{"formula": "gas-phase reaction MoCl4(NCMe)2 + H2 → MoHCl3(NCMe)2 + HCl", "case": "NCMe: acetonitrile", "xc": "transition-state theory on r2SCAN-D4//PBE0-D3(BJ)", "remark": "not checked against measurements; oxidative addition wasn't searched", "log10 of the pseudo-first-order rate constant in s⁻¹ at 100 Pa of co-reactant and 200 °C": -10.0, "log10 of the pseudo-first-order rate constant in s⁻¹ at 100 Pa of co-reactant and 300 °C": -7.5, "log10 of the pseudo-first-order rate constant in s⁻¹ at 100 Pa of co-reactant and 400 °C": -5.8}